Simulation summary

LDA gives triclinic Ir<sub>2</sub>Pt<sub>2</sub>Rh<sub>3</sub> [P-1] a DOS within ~0.4 eV of E<sub>F</sub> of 1.357 states/eV per atom.
PBEsol predicts that tetragonal CuGdOSe [P4/nmm] has a largest on-site spin moment of 6.830 Bohr magnetons.
rev-vdW-DF2 gives a (010)-oriented monoclinic Au<sub>6</sub>Mg<sub>2</sub>Pd surface [C2/m] (t<sub>film</sub> = 7.9 Å) a WF of 4.79 eV.
r2SCAN gives substitutional mercury on the cadmium site (Hg<sub>Cd</sub>) (site 3 of 4) in orthorhombic Cd<sub>7</sub>S<sub>8</sub>Zn [Imm2] (1/14 substitution) a cell parameter a of 7.795 Å, a unit cell dimension b of 10.70 Å, a cell parameter along the c axis of 7.766 Å, an average of the 6 shortest interatomic distances from the doping site of 2.763 Å and a ΔV/V (per-atom volumes) of 0.801 %.
r2SCAN+D3(BJ) predicts that Zr4TeSSe6 [Pm] has a theoretical density of 5.238 g cm⁻³, an average nearest-neighbor distance of 2.669 Å, a cell parameter a of 6.570 Å, a unit cell dimension b of 3.806 Å, a cell parameter along the c axis of 12.66 Å and a β angle of the conventional unit cell of 90.07 degrees.
PBEsol predicts that rhombohedral Co<sub>3</sub>Fe<sub>2</sub>Ni<sub>2</sub> [R3m] (remark: without LO-TO splitting) has a highest phonon wavenumber at q = 0 (without LO–TO splitting) of 297 cm-1.
In the lab, bulk CaTiO3 (Pnma) shows a band gap of 3.5 eV (powder). HSE06 gives the (10-11) surface of CaTiO3 [R-3] (4.4 Å film) a theoretical energy gap of 4.91 eV.
r2SCAN predicts that triclinic Al<sub>2</sub>As<sub>3</sub>Ga<sub>4</sub>PSb<sub>2</sub> [P1] has a formation energy per atom of -0.39 eV atom⁻¹.
HSE06 predicts that substitutional magnesium on the nickel site (Mg<sub>Ni</sub>) in tetragonal GeNiPd [P4/nmm] (1/8 substitution) has a DOS within ~0.4 eV of E<sub>F</sub> of 0.300 states/eV per atom.
HSE06 predicts that orthorhombic AlAu<sub>12</sub>InPd<sub>2</sub> [Cmmm] has a theoretical energy gap of 0.00 eV.
PBEsol gives a neutral native fluorine interstitial (F<sub>i</sub>) in trigonal CdF<sub>6</sub>GaIn [P312] (27-atom supercell) a net spin magnetization integrated over the cell of 1 Bohr magnetons and a largest on-site spin moment of 0.214 Bohr magnetons.
HSE06 predicts that hexagonal AgAuCs<sub>2</sub>Te<sub>2</sub> [P-6m2] has a theoretical direct band gap of 0.235 eV.